{"formula": "beta-Ga2O3", "case": "substitutional C on the O site (C_O), threefold (two tetrahedral Ga neighbors) O site, charge +4, C relaxed off the site, like an interstitial beside a vacancy, no free-carrier scattering, 1e20 defects/cm³, axes b < c < a", "xc": "r²SCAN + T-matrix and Boltzmann transport", "remark": "this method missed its lab check on dopants that give free carriers; the defect's scattering is probably a little low; rough, as a distortion around the defect is nearly unstable", "lattice thermal conductivity at 300 K (along a) [W/(m K)]": 7.45, "lattice thermal conductivity at 300 K (along b) [W/(m K)]": 11.1, "lattice thermal conductivity at 300 K (perpendicular to a and b) [W/(m K)]": 10.2}
{"formula": "wurtzite GaN", "sg": "No. 186", "case": "substitutional B on the Ga site (B_Ga), defect charge q = 0, orientation-averaged", "xc": "HSE06 (partly with r²SCAN force constants) + T-matrix and Boltzmann transport", "remark": "the same calculation in r2SCAN missed its lab check; from a small supercell, whose images affect the defect strongly", "lattice thermal conductivity at 300 K (1e17 defects/cm³) [W/(m K)]": 238, "lattice thermal conductivity at 300 K (1e18 defects/cm³) [W/(m K)]": 237, "lattice thermal conductivity at 300 K (1e19 defects/cm³) [W/(m K)]": 222, "lattice thermal conductivity at 300 K (1e20 defects/cm³) [W/(m K)]": 158, "lattice thermal conductivity at 300 K (1e21 defects/cm³) [W/(m K)]": 69.2}
{"formula": "2H-AlN", "case": "Fe interstitial (Fe_i), net charge +2 per defect, number density 1 x 10^20/cm^3, scattering by free charge carriers excluded", "xc": "PBEsol (partly with r²SCAN force constants) + T-matrix and Boltzmann transport", "remark": "the same calculation in r2SCAN missed its lab check on dopants that give free carriers; the defect's scattering is probably a little low", "lattice thermal conductivity at 300 K (perpendicular to c) [W/(m K)]": 159, "lattice thermal conductivity at 300 K (along c) [W/(m K)]": 147}
{"formula": "3C-SiC", "sg": "No. 216", "case": "substitutional Ru on the C site (Ru_C), neutral, defect concentration 1 × 10²⁰ cm⁻³", "xc": "HSE06 (partly with r²SCAN force constants) + T-matrix and Boltzmann transport", "remark": "the same calculation in r2SCAN missed its lab check; may not be converged in the phonon mesh; from a small supercell, whose images affect the defect strongly", "lattice thermal conductivity at 300 K (free paths limited by boundaries to 20 nm) [W/(m K)]": 29.5, "lattice thermal conductivity at 300 K (free paths limited by boundaries to 100 nm) [W/(m K)]": 65.0, "lattice thermal conductivity at 300 K (free paths limited by boundaries to 1000 nm) [W/(m K)]": 110}
{"formula": "sapphire (Al2O3)", "case": "substitutional P on the O site (P_O), defect charge -1, conc. 1E20 cm-3, w/o free-carrier scattering, directional avg.", "xc": "HSE06 (partly with r²SCAN force constants) + T-matrix and Boltzmann transport", "remark": "the same calculation in r2SCAN missed its lab check on dopants that give free carriers; the defect's scattering is probably a little low", "lattice thermal conductivity at 300 K (with only the defect's force-constant change) [W/(m K)]": 28.1}
{"formula": "β-Si3N4", "sg": "P63/m", "case": "Sb on Si's site, charge -1, Sb relaxed off the site, like an interstitial beside a vacancy, no free-carrier scattering, 1e20 defects/cm³, averaged over directions", "xc": "PBEsol (partly with r²SCAN force constants) + T-matrix and Boltzmann transport", "remark": "the same calculation in r2SCAN missed its lab check on dopants that give free carriers; this method makes the pure crystal's conductivity far too high", "lattice thermal conductivity at 300 K (with only the defect's mass change) [W/(m K)]": 71.9}
{"formula": "cubic In2O3", "case": "substitutional P on the O site (P_O), q = +5, off-site relaxation to a geometry resembling P_i + neighboring vacancy, w/o free-carrier scattering", "xc": "HSE06 (partly with r²SCAN force constants) + T-matrix and Boltzmann transport", "remark": "the same calculation in r2SCAN missed its lab check on dopants that give free carriers; the defect's scattering is probably a little low; may not be converged in the phonon mesh; rough, as an atom is too loosely held to be harmonic", "lattice thermal conductivity at 300 K (1e17 defects/cm³) [W/(m K)]": 12.7, "lattice thermal conductivity at 300 K (1e18 defects/cm³) [W/(m K)]": 12.3, "lattice thermal conductivity at 300 K (1e19 defects/cm³) [W/(m K)]": 10.1, "lattice thermal conductivity at 300 K (1e20 defects/cm³) [W/(m K)]": 5.70}
{"formula": "rhombohedral GaInZnO4", "sg": "No. 160", "case": "substitutional Cr on the Zn site (Cr_Zn), ordered structure, charge state +2, 2 unpaired electrons, phonon-carrier scattering neglected, defect concentration 1×10²⁰ cm⁻³, directionally averaged", "xc": "HSE06 (partly with r²SCAN force constants) + T-matrix and Boltzmann transport", "remark": "the same calculation in r2SCAN missed its lab check on dopants that give free carriers; the defect's scattering is probably a little low; leaves out scattering by the defect's spin or reorientation; the real, disordered material conducts heat much less well", "lattice thermal conductivity at 300 K (with only the defect's force-constant change) [W/(m K)]": 21.3}